Computed values

Formula, Case, Theory, Remark, Result
polar Pca2₁ phase of Hf₀.₅Zr₀.₅O₂ with 6.25 cat.% Al and compensating vacancies on 1.56% of O sites, "(111) thin film under +1% biaxial strain, one quasirandom Hf₁₅Zr₁₅Al₂O₆₃ supercell", r2SCAN+rVV10, -, effective number of nearest neighbors of Al 5.1; average bond length of Al 1.913 Å; effective number of nearest neighbors of Hf 6.5; average bond length of Hf 2.128 Å; effective number of nearest neighbors of Zr 6.5; average bond length of Zr 2.138 Å
acetylacetone (enol) adsorbed on β-Si3N4(0001) with 6.0 NH2 and 6.0 NH per nm², "adsorbed as the whole molecule, 0.67 per square nanometre", rev-vdW-DF2//r2SCAN+rVV10, "not checked against measurements; at best metastable, as a reacted form is lower in r2SCAN+rVV10", ΔE_ads (negative means binding) -0.46 eV